Computed values

crystal & system & functional & remark & average O-Si distance in the surface bonds [Å] & mean Q$_{Bader}$ of a molecule's largest adsorbed fragment [e] & change in cell dipole moment relative to the uninhibited surface, positive with the positive end outward [e Å] \\
\hline
a-SiO$_{2}$ slab with 4.1 surface OH per nm² & inhibitor layer of methanesulfonic acid (bound by MeSO3H + OH* → CH3SO3* + H2O), 1.45 nm² supercell, coverage of 0.7 molecules/nm² & r2SCAN+rVV10 & one patch of a glass that a learned potential made; the slab has a lower form & 1.67 & -0.84 & 0.30 \\
amorphous Si3N4 with 4.3 NH2 and 4.3 NH per nm² & full inhibitor layer of butanoic acid (bound by nPrCOOH + NH2* → C4H7O2* + NH3), 1.16 nm² cell, 4.3 molecules per nm² & r2SCAN+rVV10 & one patch of a glass that a learned potential made; the slab has a lower form & 1.67 & -0.86 & -0.38 \\